Calculated properties

Crystal	Space group	Case	Theory	Remark	Enthalpy of formation [eV atom⁻¹]
Hf₃Ir₂PdZnIn₂	No. 38	-	OFR2	doubtful: it includes the strain energy of another functional's geometry	-0.69
C9H7Sb3	P-1	-	rVV10	-	0.33
HfPtTe₄	No. 12	-	HSE06+D3(BJ)	doubtful: it includes the strain energy of another functional's geometry	-0.57
MoPt₂Se₅Te	No. 156	-	HSE06	doubtful: it includes the strain energy of another functional's geometry	-0.33
Ta₂TiSiC₄	No. 156	P3m1 ordered phase, 30% dissimilar pairs	r²SCAN	-	-0.18
TaCoIrNi	Pmmm	-	PBEsol	-	-0.44
Sn₃CoNi₁₂	No. 123	-	r²SCAN	doubtful: it includes the strain energy of another functional's geometry	-0.08
MgSn₂HgSe₄	No. 74	Imma ordered phase, 46% dissimilar pairs	PBEsol	-	-0.53